H hopping between interstitial positions in cuprite dicopper oxide (charge state -1) was studied in hybrid DFT (HSE06) (remark: The lowest form's or the saddle's largest moves, in the smaller cell and then in HSE06, add up to over 0.8 Å, so HSE06's value is less sure; this method missed its lab check), where its migration barrier (in all three dimensions) equals 0.21 eV.
Cu hopping between interstitial positions in rutile stannic oxide (charge state +1) was studied in hybrid DFT (HSE06), where its migration barrier (along [0 0 1]) equals 0.03 eV.